First-principles data

At the r2SCAN with HSE06 band edges level, Si on B's site in Cd2B2O5 (P-1) (site 2i at 0.33 0.33 0.66, in the growth that favours it most) shows an E_form (E_F at midgap) of 0.54 eV.

According to r2SCAN with HSE06 band edges, substitutional In on the Ge site in half-Heusler TiPtGe (in the growth limit that most favours this defect) has an E_form (E_F at midgap) of 0.01 eV.

According to r2SCAN+rVV10 with HSE06 band edges, substitutional Br on the Se site in SrTeSe2 (Pm, No. 6) (2c site (0.51, 0.25, 0.14), most favorable growth conditions for this defect) has an E_form (E_F at midgap) of 0.64 eV.

According to r2SCAN+rVV10 with HSE06 band edges, substitutional Li on the Cd site in CdZnSe2 (I-42d, No. 122) (in the growth limit that most favours this defect) has an E_form (E_F at midgap) of 0.17 eV.

At the r2SCAN+rVV10 with HSE06 band edges level, H in an interstitial position in SiS2-type beryllium dichloride (in the growth limit that most favours this defect) (remark: further charges may be stable) shows an E_form (E_F at midgap) of 2.86 eV.

According to r2SCAN with HSE06 band edges, a Cu antisite on the Ga site in CuHg2GaS4 (I-4, No. 82) (in the growth limit that most favours this defect) (remark: further charges may be stable) has an E_form (E_F at midgap) of 0.58 eV.

At the r2SCAN+rVV10 with HSE06 band edges level, interstitial Au in silver tetrachloroaurate (C2/c, No. 15) (in equilibrium with the competing phases the host would decompose into) (remark: further charges may be stable) shows an E_form (E_F at midgap) of 0.94 eV.

At the r2SCAN+rVV10 with HSE06 band edges level, substitutional Tb on the In site in In2GeSe (I-42d, No. 122) (in the growth limit that most favours this defect) (remark: further charges may be stable) shows an E_form (E_F at midgap) of 2.26 eV.